[HSE06 hybrid DFT] Hf3PtCu2Zn3 (space group P-62m): density of states within about 0.2 eV of the Fermi level = 0.561 states/eV per atom
[PET-OMat-S (machine-learned potential)] TiCoNiCu (space group P4mm): lowest optical phonon at the zone centre (negative if imaginary) = 173.5 cm⁻¹
[PBEsol+SOC] UAsS (space group P4/nmm), (100)-oriented surface, 9.5 Å slab (remark: doubtful: the cells may be in different spin or electronic states, so their differences needn't come from the stated change): density of states within about 0.2 eV of the Fermi level = 1.579 states/eV per atom, largest spin moment on one atom = 1.892 μB, largest orbital moment on one atom, in size = 2.356 μB
[vdW-DF2] In3Ga2N5 (space group Imm2), neutral Ga-on-In antisite (site 1 of 2), 30-atom cell, from the pure elements (remark: doubtful: it includes the strain energy of another functional's geometry): defect formation energy = -1.80 eV
[DFT (PBEsol)] GaAlO3 (space group Cm), neutral V_Al defect (site 3 of 3), 30-atom simulation cell: net spin moment of the cell = 3 μB, largest spin moment on one atom = 0.431 μB
[r²SCAN0] CaMgSn2P4O16 (space group C2/m): onset of strong absorption (10 per μm) = 7.801 eV, reflectance at 589 nm = 5.317 %, refractive index at 589 nm = 1.599, extinction coefficient at 589 nm = 0.000, refractive index at 193 nm = 1.744, extinction coefficient at 193 nm = 0.001
[PET-OMAD-S (machine-learned potential)] SrPtAl2Si (space group I4mm), (100)-oriented surface, 12.6 Å slab: surface energy = 1.13 J/m2
[DFT (PBEsol)] ScIrAl2, thin film exposing the (001) face, film thickness ~14 Å, plane indexed on the ordered lattice, Si replacing the outermost Al atoms: work function = 4.58 eV
[r2SCAN meta-GGA] Nb2RhCo2 (space group P4/mbm), Ag_Rh defect, on 1 of 6 sublattice sites: lattice constant a = 6.849 Å, lattice constant c = 2.980 Å, mean distance from the doped site to its 14 nearest neighbours = 2.912 Å, change in volume per atom = 0.856 %
[r2SCAN meta-GGA] In5Al2Sb7 (space group Cm), Ga_Al defect (site 1 of 2), on 1 of 6 sublattice sites: lattice constant a = 7.891 Å, lattice constant b = 4.554 Å, lattice constant c = 26.19 Å, mean distance from the doped site to its 4 nearest neighbours = 2.721 Å, change in volume per atom = -0.042 %
[r2SCAN meta-GGA] ordered Si0.5Ge0.5 (space group C2), Sn_Ge defect (site 2 of 3), on 1 of 15 sublattice sites: lattice constant a = 12.46 Å, lattice constant b = 5.577 Å, lattice constant c = 8.815 Å, mean distance from the doped site to its 4 nearest neighbours = 2.580 Å, change in volume per atom = 1.542 %
[SevenNet-l3i5 (machine-learned potential)] LuHOS (space group P21/m): energy of formation = -2.05 eV/atom
[r2SCAN meta-GGA] Ta3Nb4Rh, thin film exposing the (110) face, roughly 9 angstroms thick: density of states within about 0.2 eV of the Fermi level = 1.138 states/eV per atom
[DFT (PBEsol)] Hf2Ni3CuAl2 (space group P3m1): density of states within about 0.2 eV of the Fermi level = 0.453 states/eV per atom, shear modulus (Hill average) = 81.58 GPa, Young's modulus (Hill average) = 209.8 GPa, elastic constant C11 = 283.2 GPa, elastic constant C12 = 112.3 GPa, elastic constant C13 = 99.66 GPa
[r²SCAN+SOC] MgTi5N6 (space group C2/m), Mo substituting for Ti (site 3 of 3), 1 in 15: density of states within about 0.4 eV of the Fermi level = 0.300 states/eV per atom
[r2SCAN meta-GGA] dihafnium nitride (space group Pnnm), neutral N_i defect, 24-atom simulation cell: density of states within about 0.4 eV of the Fermi level = 0.385 states/eV per atom
[DFT (PBEsol)] Ca3Pd2Au7 (space group C2/m), (100)-oriented surface, 9.0 Å slab: calculated band gap = 0.00 eV
[PET-OMat-S (machine-learned potential)] Y3Pt2Ni (space group P21/m), Sc_Y defect (next to 1 Ni and 6 Pt), on 1 of 12 sublattice sites: substitution energy = 0.18 eV
[HSEsol] CrZrTaC3 (space group Imm2), (010)-oriented surface, 6.7 Å slab: work function = 4.10 eV
[r2SCAN meta-GGA] MnHfAs2 (space group P-3m1), neutral C_i defect, 32-atom supercell, elemental reference states: defect formation energy = 2.30 eV
[HSE06 hybrid DFT] Sc3CoAl3Sn2 (space group P-62m), (10-10) surface, 12.0 Å film (remark: doubtful: it includes the strain energy of another functional's geometry): surface energy = 1.14 J/m2
[r2SCAN meta-GGA] pyrochlore Lu2Ti2O7 (space group Fd-3m) (remark: doubtful: two programs disagree under PBEsol): extinction coefficient at 193 nm = 0.709
[MN12-SX] InGaAl4Se6 (space group Cm): calculated band gap = 2.46 eV
[HSE06 hybrid DFT] Hf6VAs2 (space group P31m), Ta_Hf defect (12-fold site), on 1 of 18 sublattice sites (remark: doubtful: it includes the strain energy of another functional's geometry): substitution energy = -0.07 eV
[HSE06+D3] RhSbSe4 (space group C2/m), nanosheet, 3L: ionization energy = 6.00 eV
[HSE06 hybrid DFT] gadolinium pyrogermanate (space group C2/m), (110)-oriented surface, 5.5 Å slab: net moment = 1.27 μB/atom
[PET-OMat-S (machine-learned potential)] ordered Al0.625In0.375Se (space group Cm) (remark: doubtful: it includes the strain energy of another functional's geometry): energy of formation = -0.63 eV/atom
[DFT-LDA] hafnium indium carbide MAX phase: density of states within about 0.4 eV of the Fermi level = 0.281 states/eV per atom
[r²SCAN+D3(BJ)-ATM] tantalum(V) nitride (space group Cmcm), Ru_Ta defect (site 2 of 2), on 1 of 18 sublattice sites (remark: doubtful: it includes the strain energy of another functional's geometry): substitution energy = 6.05 eV
[r²SCAN+SOC] Ta7Mo (space group Cmmm), Hf_Ta defect (next to 8 Ta), 7.14% Hf-doped: density of states within about 0.4 eV of the Fermi level = 1.185 states/eV per atom
[rMS-RPBEl] Mg3Cd3S2Se4 (space group P3m1), neutral Se_S defect (next to 4 Mg), 36-atom supercell, elemental reference states (remark: doubtful: it includes the strain energy of another functional's geometry): defect formation energy = 0.31 eV
[DD-r²SCANH] SnGa2O4 (space group Ama2), N_O defect (site 1 of 3), on 1 of 24 sublattice sites: calculated widest gap near the Fermi level = 2.536 eV, calculated gap between filled and empty levels = 1.982 eV, net spin moment of the cell = 1 μB, largest spin moment on one atom = 0.463 μB